First-principles data

substrate-free HfO2 film 3 cation layers thick, cut parallel to the (101) plane of the tetragonal P42/nmc crystal, each surface loses 4 O per 45 Å² cell and gains 2 F per O lost, hkl referred to a 3.6 × 3.6 × 5.2 Å cell; r2SCAN on r2SCAN+rVV10 geometries (remark: not checked against measurements; it may have no barrier to the lower form; only metastable); specific surface energy (mean of both faces, relative to the crystal and free HF and H2O at 0 K) -0.79 J/m^2; total energy referenced to the monoclinic (P21/c) bulk crystal and isolated HF and H2O at T = 0 K -218.6 meV per cation; ΔE per O → 2 F exchange vs. the bare slab (HF in, H2O out, negative if favorable) -1.460 eV; magnitude of the vacuum-level offset between the two faces 0.00 eV